DFT results

RPBE predicts that a (001) slab of orthorhombic NbPt2 (#71) (t_film = 4.2 Å) has a work function of 5.28 eV.
PBEsol predicts that a neutral K vacancy (V_K) (site 2 of 2) in orthorhombic K3Ca2SbO6 (#70) (supercell size: 24 atoms, reference: pure elements) has a formation energy E_f of 3.13 eV.
PBEsol predicts that a (100) slab of tetragonal CoPdGe (#129) (t_film = 8.9 Å) has a net magnetization of 0.25 μ_B/atom.
LDA gives a neutral Ag vacancy (V_Ag) in tetragonal AgGaS2 (32-site supercell) (remark: doubtful) a net spin magnetic moment per cell of 0.006 μB and a highest spin moment of any atom of 0.001 μB.
PBEsol predicts that the (100) surface of epsilon-Ag3Sn (Pmmn) (9.5 Å film) has a density of electronic states g(E) within roughly 0.2 eV on either side of the Fermi level of 0.268 states/eV per atom.
PET-MAD-S 1.6 (machine-learned potential) gives the (010) surface of In3AsSb2 (Imm2) (13.5 Å film) a surface energy γ of 0.45 J m⁻².
LDA gives a (100) slab of tetragonal Cd5S3Se2 (#119) (t_film = 8.4 Å) an E_vac − E_VBM of 6.05 eV.
PBE+D3(BJ) gives a neutral S vacancy (V_S) (next to 3 Ta) in hexagonal TaMoS4 (#187) (24-site supercell) an average outward displacement of the defect's nearest neighbors of 0.141 angstrom and a displacement d_max of the most displaced host atom of 0.301 angstrom.
LDA gives a neutral Ba vacancy (V_Ba) in tetragonal Ba2CaWO6 (#87) (30-site supercell) a net spin magnetic moment per cell of 1.997 μB and a highest spin moment of any atom of 0.227 μB.
PBEsol gives a (001) slab of orthorhombic CaI2 (#58) (t_film = 6.8 Å) a computed direct gap Eg,dir of 3.435 eV.
Experimentally, AlAs (F-43m) has an electron affinity of 3.5 eV (300 K). PBEsol predicts that a (110) slab of B3 AlAs (t_film = 18.1 Å) has an electron affinity of 4.42 eV.
vdW-DF-cx gives an As substitutional on Te (As_Te) (6-fold site) in a sheet of Sc2Te3 (dopant: As, 8.33%) (remark: doubtful: the moment doesn't fit the electron count, so bands are partly filled on this k-mesh) a net spin magnetic moment per cell of 0.532 μB and a highest spin moment of any atom of 0.050 μB.
PET-OMat-S (machine-learned potential) predicts that a (010) slab of monoclinic TaNbAl6 (#12) (t_film = 3.9 Å) has a surface energy γ of 1.84 J m⁻².
PBE+D3(BJ) predicts that a sheet of trigonal Ga2TeSe (#164) (3L) has a hole eff. mass (directional harmonic avg.) of 1.288 m_0.
HSE06 predicts that a (11-20) slab of rhombohedral Cd2Zn3S3Se2 (#160) (t_film = 8.0 Å) has a computed direct gap Eg,dir of 3.083 eV.
PBE gives tetragonal GeSi5N8 (#82) a lattice parameter a of 6.536 angstrom and a unit-cell parameter c of 6.585 angstrom.
MACE-MPA-0+D3(BJ) (machine-learned potential) predicts that PbZnSSe (P3m1) has a formation energy per atom of -0.47 eV atom⁻¹.
PBEsol predicts that the (11-20) surface of CdZnSSe (P3m1) (4.1 Å film) has an E_vac − E_VBM of 6.15 eV.
PW91 predicts that a (110) slab of tetragonal MnFePdNi (#99) (t_film = 3.8 Å) has a net magnetization of 2.05 μ_B/atom.
PBEsol gives an In substitutional on Ge (In_Ge) in hexagonal Ni2Ge (#194) (sublattice concentration 1/12) a density of electronic states g(E) within roughly 0.4 eV on either side of the Fermi level of 0.568 states/eV per atom.
PBE+D3(BJ) gives a sheet of AlN an E_vac − E_VBM of 5.23 eV.
PBE gives C substituting for N (site 2 of 2) in β-Ge3N4 (P63/m) (1 in 16) a ΔE_sub of 2.40 eV.
PBEsol predicts that a (11-20) slab of rhombohedral InGaPAs (#160) (t_film = 6.2 Å) has an electron affinity of 4.55 eV.
RPBE predicts that a (010) slab of orthorhombic Nb2AsP (#44) (t_film = 3.4 Å) has an E_vac − E_VBM of 4.76 eV.
PBEsol gives a Ni substitutional on Al (Ni_Al) (site 1 of 3) in orthorhombic AlGaPAs (#42) (dopant: Ni, 12.5%) a computed largest spacing between adjacent energy levels near the Fermi level of 0.610 eV and a computed ε(lowest unoccupied) − ε(highest occupied) of 0.000 eV.
PBEsol predicts that monoclinic K2TaNbO6 (#6) has a lattice parameter a of 3.978 angstrom, a unit cell dimension b of 7.958 angstrom and a unit-cell parameter c of 4.019 angstrom.
PBE gives neutral interstitial H (H_i) in cubic Rb3NaMg4F12 (#229) (40-site supercell) a displacement d_max of the most displaced host atom of 0.725 angstrom.
rSCAN predicts that a Ga substitutional on Si (Ga_Si) (site 2 of 4) in orthorhombic Si6C5Ge (#25) (dopant: Ga, 16.7%) has a density of electronic states g(E) within roughly 0.4 eV on either side of the Fermi level of 0.200 states/eV per atom.
PBE predicts that the (100) surface of MoGeSi (Cmmm) (7.0 Å film) has a mean NN distance of 2.583 angstrom, an extent of the slab's atomic coordinates along the surface normal of 4.948 angstrom and a minimum nearest-neighbour distance of 2.510 angstrom.
PBEsol gives a (010) slab of monoclinic HfTiSi2 (#11) (t_film = 3.7 Å) (remark: doubtful: it includes the strain energy of another functional's geometry) a surface energy γ of 2.15 J m⁻².
rSCAN gives a sheet of monoclinic SnPtS4 (#12) (3L) an electron affinity of 5.25 eV.
r²SCAN+rVV10 gives a sheet of Sb4SSe2Te3 (remark: doubtful) an electron affinity of 4.58 eV.